a-Ti₀.₅₀Si₀.₅₀/Si (wide contact sample 5, dopant: As_Si, plane 4, site 1, NN: 4 Si) was studied in PET-MAD (a learned potential, unrelaxed), where its ΔE_seg (bulk reference) equals -0.124 eV.

a Σ9(221) grain boundary in Rh with Cl in hole 1 and Si in hole 2 was studied in r²SCAN, where its segregation energy per defect equals -1.39 eV, its excess volume equals 1.40 Å and its grain boundary specific resistivity equals 0.774 fΩ m².

H hopping along Ga(for Si⁰)-Si³⁺-O at a Si(110)/SiO2 interface, model H (entry 52: Si-Si 2.31 Å, Si-O-Si 146°) at +4.0% strain with charge +1 was studied in PET-MAD (a learned potential), where its defect formation energy E_form (atom referenced to its energy in c-Si, reference host in the same charge state) equals -1.62 eV and its hop reaction energy (E_FS − E_IS) equals 0.863 eV.

O hopping along Si²⁺-O-Si⁴⁺ at a Si(001)/SiO2 interface, model B (across 20: Si-O-Si 149°) with charge +1 was studied in PET-MAD (a learned potential), where its defect formation energy E_form (atom referenced to its energy in c-Si, reference host in the same charge state) equals 4.70 eV and its energy barrier for the hop equals 0.359 eV.